Calculated properties

At the DD-PBE0 on HSE06 geometries level, manganese replacing magnesium in rock-salt magnesium oxide (charge +1, spin 2, about D4h symmetry, nucleus: Mn with 6 O at 1.98 to 2.17 Å, part of the defect and with the most spin) (remark: transition-metal guests' couplings missed their lab check; the orbital term is left out, and may be large) shows a ⁵⁵Mn isotropic hyperfine coupling constant of -133 MHz and a uniaxial hyperfine parameter b of manganese-55 (defined by A∥ = a + 2b) of 32.4 MHz. At the r2SCAN on HSE06 geometries level, manganese replacing germanium in rutile germania (charge -1, spin 2, about D2h symmetry, nucleus: Mn with 6 O at 1.92 to 2.04 Å, part of the defect and with the most spin) (remark: transition-metal guests' couplings missed their lab check; the orbital term is left out, and may be large) shows a ⁵⁵Mn isotropic hyperfine coupling constant of -111 MHz and a uniaxial hyperfine parameter b of manganese-55 (defined by A∥ = a + 2b) of 31.9 MHz. According to HSE06, a gold–manganese defect pair (Au_{Si}–Mn_{i}) in diamond cubic silicon (charge -1, spin 5/2, about C3v symmetry, nucleus: Mn with 9 Si at 2.50 to 2.76 Å and 1 Au at 2.52 Å, part of the defect and with the most spin) (remark: transition-metal guests' couplings missed their lab check; sensitive to the k-mesh; rough, as it's sensitive to the k-mesh; the orbital term is left out, and may be large) has a ⁵⁵Mn isotropic hyperfine coupling constant of -43.4 MHz and a uniaxial hyperfine parameter b of manganese-55 (defined by A∥ = a + 2b) of -0.81 MHz. At the DD-PBE0 on HSE06 geometries level, a manganese–vacancy defect pair (Mn_{Ga}–V_{Ga}) in α-gallium nitride (charge +2, spin 5/2, about Cs symmetry, nucleus: Mn with 4 N at 1.68 to 1.87 Å, part of the defect and with the most spin) (remark: transition-metal guests' couplings missed their lab check; a state with opposed spins is lower; the ground state is unsure; the orbital term is left out, and may be large) shows a ⁵⁵Mn isotropic hyperfine coupling constant of -33.3 MHz and a uniaxial hyperfine parameter b of manganese-55 (defined by A∥ = a + 2b) of -14.3 MHz. At the PBEsol on HSE06 geometries level, manganese replacing hafnium in hafnium silicate (HfSiO4) [I41/amd] (charge +1, spin 2, about Cs symmetry, nucleus: Mn with 6 O at 1.89 to 2.10 Å, part of the defect and with the most spin) (remark: transition-metal guests' couplings missed their lab check; the ground state is unsure; the orbital term is left out, and may be large) shows a ⁵⁵Mn isotropic hyperfine coupling constant of -98.3 MHz and a uniaxial hyperfine parameter b of manganese-55 (defined by A∥ = a + 2b) of 4.68 MHz. At the PBEsol on HSE06 geometries level, manganese replacing hafnium in ordered Hf0.5Zr0.5O2 [Pc] (polar orthorhombic phase, Hf and Zr in alternate (001) planes, charge +1, spin 2, about C1 symmetry, nucleus: Mn with 6 O at 1.87 to 1.99 Å, part of the defect and with the most spin) (remark: transition-metal guests' couplings missed their lab check; a state with opposed spins is lower; the ground state is unsure; the orbital term is left out, and may be large) shows a ⁵⁵Mn isotropic hyperfine coupling constant of -91.5 MHz and a uniaxial hyperfine parameter b of manganese-55 (defined by A∥ = a + 2b) of -5.60 MHz.